Simulation summary

Q: What does G₀W₀@r²SCAN + r²SCAN relaxation energies give for Sb on Ga's site in GaAl3P4 (P-43m) (an ordered alloy) (remark: not converged with the cell's size; not checked against measurements)?
A: The (2+/+) thermodynamic transition level above the valence band edge is 1.25 eV and the (+/0) thermodynamic transition level above the valence band edge is 1.73 eV.

Q: What does DD-r²SCAN give for C on Si's site in beta-Si3N4 (P63/m) (net spin 0 μB at charge 0 and 1 μB at charge -1) (remark: one charge is never the lowest (negative U))?
A: The acceptor ionization energy (0/-) is 4.64 eV and the (0/-) thermodynamic transition level below the conduction band edge is 2.31 eV.

Task: estimate the r²SCAN result for Ga on Zr's site in monoclinic ZrO2 (P21/c) (net spin 2 μB at charge +1 and 1 μB at charge 0, in a metastable form at charge +1) (remark: the same atoms are lower as another defect; one charge would lose its carrier to a band; the host itself traps this carrier about as well; this method missed its lab check).
Answer: (+/0) thermodynamic transition level above the valence band edge -0.07 eV and donor ionization energy (+/0) 4.22 eV

Q: What does G₀W₀@r²SCAN + r²SCAN+rVV10 relaxation energies give for Sn on Se's site in MgZnSe2 (P-4m2) (an ordered alloy) (remark: the host's gap may be too narrow; not converged with the cell's size; not checked against measurements)?
A: The (+/0) thermodynamic transition level above the valence band edge is 1.62 eV and the acceptor ionization energy (0/-) is 2.43 eV.

Task: estimate the r²SCAN+rVV10 with HSE06 band edges result for substitutional Sb on the Mg site (Sb_Mg) in CdMg3Te4 (P-43m) (ordered alloy) (remark: spin-orbit coupling matters here, and is left out; a charge may not be stable; the host's gap may be too narrow).
Answer: (2+/+) thermodynamic transition level above the valence band edge 0.29 eV and (2+/+) thermodynamic transition level below the conduction band edge 2.47 eV

Task: estimate the HISS result for an interstitial H atom (H_i) in rhombohedral lanthanum aluminate (R-3c) (net spin moment: 1 μB for charge 0, 0 μB for charge -1) (remark: one charge is never the lowest (negative U); this method missed its lab check).
Answer: acceptor ionization energy (0/-) 3.80 eV and (0/-) thermodynamic transition level below the conduction band edge 2.36 eV

Q: What does DD-RSH-CAM give for substitutional vanadium on the Hf site in tetragonal hafnium oxide (remark: less sure for a partly filled d or f shell; this method missed its lab check)?
A: The (-/2-) thermodynamic transition level above the valence band edge is 5.34 eV and the (-/2-) thermodynamic transition level below the conduction band edge is 2.01 eV.

Q: What does HSE06 give for S_Se–V_Se complex with both defects in the same Se plane of free-standing monolayer 2H-WSe2 (remark: such values missed their lab check)?
A: The acceptor ionization energy (0/-) is 1.69 eV, the (0/-) thermodynamic transition level below the conduction band edge is 0.39 eV and the (0/-1) transition level referenced to vacuum is -3.78 eV.

Q: What does HSE06 give for Re on Sc's site in cubic Sc2O3 (Ia-3) (on the 8a site with 6 O neighbours at a mean 2.12 Å) (remark: spin-orbit coupling matters here, and is left out; less sure for a partly filled d or f shell; the host's gap may be too narrow)?
A: The (+/0) thermodynamic transition level above the valence band edge is 4.42 eV and the donor ionization energy (+/0) is 1.30 eV.

Task: estimate the r²SCAN result for interstitial N (N_i) in wurtzite aluminum nitride (net spin moment: 2 μB for charge +1, 1 μB for charge 0) (remark: this method missed its lab check).
Answer: (+/0) thermodynamic transition level above the valence band edge 1.70 eV and donor ionization energy (+/0) 3.20 eV

Task: estimate the r²SCAN+rVV10 with HSE06 band edges result for substitutional Pb on the Cd site (Pb_Cd) in zinc-blende cadmium telluride (F-43m) (remark: spin-orbit coupling matters here, and is left out).
Answer: (+/0) thermodynamic transition level above the valence band edge 0.53 eV and donor ionization energy (+/0) 1.04 eV

Task: estimate the HSE06 result for substitutional Sr on the Sb site (Sr_Sb) in orthorhombic antimony selenide (Pnma) (Wyckoff 4c, CN = 6 (Se), d_avg = 2.95 Å) (remark: not checked against measurements).
Answer: (+/-) thermodynamic transition level above the valence band edge 0.37 eV and (+/-) thermodynamic transition level below the conduction band edge 1.07 eV

Q: What does r²SCAN with HSE06 band edges give for substitutional Ni on the Ta site (Ni_Ta) in ferroelectric lithium tantalate (remark: less sure for a partly filled d or f shell; the host's gap is unsure; this method missed its lab check)?
A: The (2+/+) thermodynamic transition level above the valence band edge is 1.17 eV, the (2+/+) thermodynamic transition level below the conduction band edge is 4.26 eV, the (+/-) thermodynamic transition level above the valence band edge is 1.33 eV and the (+/-) thermodynamic transition level below the conduction band edge is 4.11 eV.

Task: estimate the HISS result for In on C's site in C (Fd-3m) (net spin 2 μB at charge +1 and 1 μB at charge 0) (remark: this method missed its lab check).
Answer: (+/0) thermodynamic transition level above the valence band edge 0.92 eV and donor ionization energy (+/0) 5.10 eV

Task: estimate the HSE06 result for the Be–Be complex (Be_Si–Be_Si) in 4H-silicon carbide (lowest-energy structure taken separately for each charge) (remark: the pair may not be bound; not checked against measurements).
Answer: (-/2-) thermodynamic transition level above the valence band edge 0.88 eV, rate of change with pressure of ET − EV for the (-1/-2) level -2 meV/GPa and pressure derivative of the (-1/-2) level depth below the conduction-band minimum 5 meV/GPa

Task: estimate the HSE06 result for substitutional Pb on the Ti site (Pb_Ti) in rhombohedral barium titanate (remark: spin-orbit coupling matters here, and is left out; the host's gap is unsure).
Answer: (0/2-) thermodynamic transition level above the valence band edge 2.86 eV and (0/2-) thermodynamic transition level below the conduction band edge 1.30 eV